First-principles data

Q: What does PBEsol give for VW3CN3 (P3m1)?
A: The electronic DOS in a window of about ±0.2 eV centered on the Fermi energy is 0.429 states/eV per atom, the G_VRH is 213.5 GPa, the Hill-averaged Young's modulus is 540.5 GPa, the elastic stiffness coefficient c11 is 685.1 GPa, the elastic stiffness coefficient c12 is 190.5 GPa and the elastic stiffness coefficient c13 is 234.9 GPa.

Q: What does PBEsol give for orthorhombic CoNiSi(110) surface (Pnma, orthorhombic) (film 8.8 angstroms in thickness)?
A: The electronic DOS in a window of about ±0.2 eV centered on the Fermi energy is 0.907 states/eV per atom, the spin polarisation near the Fermi level is -12.73 % and the maximum site-projected spin moment is 1.190 Bohr magnetons.

Q: What does r2SCAN give for tetragonal ThZn4(100) surface (I4/mmm, tetragonal) (film 8.4 angstroms in thickness)?
A: The electronic DOS in a window of about ±0.2 eV centered on the Fermi energy is 0.767 states/eV per atom.

Task: estimate the PBEsol result for tetragonal PdPb2(100) surface (I4/mcm, tetragonal) (film 10.3 angstroms in thickness) (remark: doubtful).
Answer: electronic DOS in a window of about ±0.2 eV centered on the Fermi energy 0.616 states/eV per atom

Q: What does BEEF-vdW give for tetragonal Ti2TaZn(110) surface (P4/mmm, tetragonal) (film 6.8 angstroms in thickness) (remark: doubtful: the cells may differ in a second way, such as a distortion that only some of them made, so their differences needn't come from the stated change)?
A: The electronic DOS in a window of about ±0.2 eV centered on the Fermi energy is 1.295 states/eV per atom.

Task: estimate the HSE06 result for a (110) film of CaYPt2 (about 10 Å thick (on the ordered crystal's own axes), with Ba for the outermost Ca).
Answer: electronic DOS in a window of about ±0.2 eV centered on the Fermi energy 0.397 states/eV per atom

Task: estimate the optB86b-vdW result for orthorhombic KAu3Sn3(001) surface (Pmmn, orthorhombic) (film 9.3 angstroms in thickness).
Answer: electronic DOS in a window of about ±0.2 eV centered on the Fermi energy 0.431 states/eV per atom

Task: estimate the PBEsol result for O3-NaTiS2 (R-3m).
Answer: electronic DOS in a window of about ±0.2 eV centered on the Fermi energy 0.617 states/eV per atom and average v_F 3.153 10⁵ m/s

Task: estimate the HSE06 result for a (10-10) film of Sc3Pt2Ga3 (about 12 Å thick (on the ordered crystal's own axes), with Ir for the outermost Pt).
Answer: electronic DOS in a window of about ±0.2 eV centered on the Fermi energy 0.431 states/eV per atom

Q: What does PBEsol give for the (101) surface of Au5Ag4Ge (P4/mmm) (11.4 Å film)?
A: The electronic DOS in a window of about ±0.2 eV centered on the Fermi energy is 0.324 states/eV per atom.

Q: What does WC give for the (100) surface of Ba3Pd2Ga2 (Immm) (8.7 Å film)?
A: The electronic DOS in a window of about ±0.2 eV centered on the Fermi energy is 0.675 states/eV per atom.

Q: What does OFR2 give for TiNiZnIn (F-43m)?
A: The electronic DOS in a window of about ±0.2 eV centered on the Fermi energy is 0.515 states/eV per atom and the average v_F is 3.937 10⁵ m/s.

Task: estimate the r2SCAN+rVV10 result for the (100) surface of ZrCoPt2 (I4/mmm) (5.8 Å film).
Answer: electronic DOS in a window of about ±0.2 eV centered on the Fermi energy 0.882 states/eV per atom, spin polarisation near the Fermi level -10.46 % and maximum site-projected spin moment 2.115 Bohr magnetons

Task: estimate the PBEsol result for tetragonal ordered Ta0.8Nb0.2 (I4/m, tetragonal).
Answer: electronic DOS in a window of about ±0.2 eV centered on the Fermi energy 1.355 states/eV per atom, G_VRH 63.89 GPa, Hill-averaged Young's modulus 173.5 GPa, elastic stiffness coefficient c11 287.5 GPa, elastic stiffness coefficient c12 159.4 GPa and elastic stiffness coefficient c13 162.1 GPa

Task: estimate the HSE06 result for tetragonal Sc2RuPd(110) surface (P4/mmm, tetragonal) (film 4.6 angstroms in thickness).
Answer: electronic DOS in a window of about ±0.2 eV centered on the Fermi energy 0.410 states/eV per atom

Q: What does HSE06 give for tetragonal SrNi2P2 (I4/mmm, tetragonal)?
A: The electronic DOS in a window of about ±0.2 eV centered on the Fermi energy is 0.449 states/eV per atom.